{"compound": "ZrTiN2", "space_group": "R-3m", "method": "DFT-r2SCAN", "shear modulus of elasticity [GPa]": 167, "elastic modulus (E) [GPa]": 415}
{"compound": "Mg9Ni16O32", "space_group": "R3", "method": "r2SCAN+U", "D_calc [g/cm3]": 4.96, "energy relative to competing phases [meV per atom]": 49}
{"compound": "2H-VTe2", "method": "r2SCAN+rVV10", "calculated smallest direct gap [eV]": 0.49}
{"compound": "Mn2TiO6", "space_group": "C2/m", "method": "DFT-r2SCAN", "cell volume per atom [Å³ per atom]": 10.1}